Calculated properties

gas-phase abstraction Co(N,N,N',N'-tetramethylethylenediamine)Cl2 + CH3 → Co(CH3N(CH2)CH2CH2N(CH3)CH3)Cl2 + CH4, tmeda: tetramethylethylenediamine by PW6B95-D3(BJ)//ωB97X-D3(BJ) (remark: the same calculation in ωB97M-V missed its lab check on transition metals' reaction enthalpies; spin-contaminated) -> ΔHr(T = 298 K) -90.3 kJ/mol
gas-phase protolysis Mo(CH2CHCH2)Cp(CO)2 + HBr → MoCpBr(CO)2 + CH3CHCH2 by PW6B95-D3(BJ)//ωB97X-D3(BJ) (remark: the same calculation in ωB97M-V missed its lab check on transition metals' reaction enthalpies) -> ΔHr(T = 298 K) 2.3 kJ/mol
gas-phase oxidative addition Ru(chd)(CO)2 + H2S → RuH(chd)(SH)(CO)2, chd: 1,3-cyclohexadiene by r2SCAN-D4//ωB97X-D3(BJ) (remark: the same calculation in ωB97M-V missed its lab check on transition metals' reaction enthalpies; a species has a lower, rearranged form; the path may end in a higher isomer of the product) -> ΔHr(T = 298 K) -74.1 kJ/mol
gas-phase ligand exchange between VOCl3 and SiH(CH3)3 to form VH(O)Cl2 and SiCl(CH3)3 by CCSD(T)//ωB97X-D3(BJ) (remark: not checked against measurements) -> ΔHr(T = 298 K) 18.5 kJ/mol
gas-phase ligand exchange between SiF2(CH3)2 and Al(CH3)3 to form SiF(CH3)3 and Al(CH3)2F by PBE0-D3(BJ)//ωB97X-D3(BJ) (remark: not checked against measurements) -> ΔHr(T = 298 K) -42.5 kJ/mol
gas-phase ligand exchange between MoO2F2 and SiH(CH3)3 to form MoH(O)2F and SiF(CH3)3 by r2SCAN-D4//ωB97X-D3(BJ) (remark: not checked against measurements) -> ΔHr(T = 298 K) -16.6 kJ/mol
the gas-phase protolysis NbH3Cp2 + HCOOH → NbH2(HCOO)Cp2 + H2 by r2SCAN-D4//ωB97X-D3(BJ) (remark: the same calculation in ωB97M-V missed its lab check on transition metals' reaction enthalpies) -> ΔHr(T = 298 K) -51.5 kJ/mol
silylation channel of the gas-phase Rh(CH2CHCH2)3 + Si2Cl6 reaction leading to Rh(CH2CHCH2)2(SiCl3) + SiCl3CH2CHCH2 by PW6B95-D3(BJ)//ωB97X-D3(BJ) (remark: not checked against measurements) -> ΔHr(T = 298 K) -107.1 kJ/mol